First-principles data

Calculations on Pd substituting for Cu (site 2 of 3) in Co2NiCu3Al6 (Cm) (1 in 9) with PBEsol yield a near-Fermi-level density of states (DOS, window half-width ≈ 0.4 eV) of 0.378 states/eV per atom and a spin polarisation near the Fermi level of -2.23 %.
With PBEsol, we obtain for CuMg7Si4 (P-1) (two dopants in close proximity) a near-Fermi-level density of states (DOS, window half-width ≈ 0.4 eV) of 0.277 states/eV per atom and a pair interaction energy (negative = attractive) of -0.129 eV.
Calculations on a neutral Cu-on-In antisite in La3Rh2CuIn3 (P31m) (27-atom cell) with HSE12 yield a near-Fermi-level density of states (DOS, window half-width ≈ 0.4 eV) of 0.480 states/eV per atom.
With r²SCAN+rVV10, we obtain for AuSb2S2 (P-1) a near-Fermi-level density of states (DOS, window half-width ≈ 0.4 eV) of 0.196 states/eV per atom.